Simulation summary

GGA-PBE predicts that a neutral selenium-on-tin antisite defect in PbSnSSe (R3m, rhombohedral) (28-atom cell) has a mean outward shift of the defect site's first shell of neighbours of 0.078 Å and a largest shift of a host atom of 0.135 Å. GGA-PBE gives a neutral germanium-on-silicon antisite defect in Ge<sub>3</sub>Si<sub>3</sub>N<sub>8</sub> (P-6, hexagonal) (28-atom cell) a mean outward shift of the defect site's first shell of neighbours of 0.082 Å and a largest shift of a host atom of 0.092 Å. GGA-PBEsol gives a neutral carbon monovacancy (next to 3 Si and 1 Ta) in TaSiC<sub>2</sub> (P6<sub>3</sub>mc, hexagonal) (32-atom cell) a mean outward shift of the defect site's first shell of neighbours of -0.114 Å and a largest shift of a host atom of 0.323 Å. GGA-PBE predicts that a neutral carbon monovacancy in NbC (niobium monocarbide) (F-43m, cubic) (32-atom cell) has a mean outward shift of the defect site's first shell of neighbours of -0.008 Å and a largest shift of a host atom of 0.073 Å.